When the (100) surface of Zr$_{3}$Ta$_{2}$C$_{5}$ [No. 12] (film thickness 9.3 Å) is calculated with DFT-HSE06, the density of states within about 0.2 eV of the Fermi level is 0.339 states/eV per atom. We ran r2SCAN+rVV10 on the (11-20) surface of CoCuSnBi [P3m1] (6.1 Å film) and found that its density of states within about 0.2 eV of the Fermi level is 0.782 states/eV per atom.